DFT results

Within PBEsol + Boltzmann transport, C54 TiSi2(001) under a thin melt-quenched SiC layer (layer of 45 atoms per nm², mean of 2 samples, 157 Å² surface cell, with a the shortest axis and c the longest) (remark: the same calculation in r2SCAN missed its lab check on pure metals; a learned potential made the layer; the bare face reconstructs in this cell) is found to have a diffuseness 1 - p of electron scattering (share of drift momentum lost, 0 if specular) of 0.779, an added resistivity times thickness per surface of a thick film (averaged over current directions) of 12.85 μΩ cm nm, an added resistivity times thickness per surface of a thick film (current along [100]) of 14.29 μΩ cm nm and an added resistivity times thickness per surface of a thick film (current along [010]) of 11.40 μΩ cm nm. Within LAK + Boltzmann transport, hcp Ru(10-10) with a thin melt-quenched RuO2 overlayer (overlayer of 42 atoms/nm², averaged over 2 samples, substrate cut with a first interlayer spacing of 0.78 Å, surface cell area 92 Å²) (remark: the same calculation in r2SCAN missed its lab check; a learned potential made the layer) is found to have a diffuseness 1 - p of electron scattering (share of drift momentum lost, 0 if specular) of 0.789, an added resistivity times thickness per surface of a thick film (averaged over current directions) of 5.33 μΩ cm nm, an added resistivity times thickness per surface of a thick film (current along [1-210]) of 7.20 μΩ cm nm and an added resistivity times thickness per surface of a thick film (current along [0001]) of 3.46 μΩ cm nm.